Task: estimate the rev-vdW-DF2 on r2SCAN+rVV10 geometries result for one Re atom on free-standing graphene with a divacancy (remark: the same calculation in r2SCAN+rVV10 missed its lab check).
Answer: energy of the most strongly bound site measured from the adatom state on the pristine sheet -7.97 eV and energy at the top of the pass-through path measured from the adatom state on the pristine monolayer -6.34 eV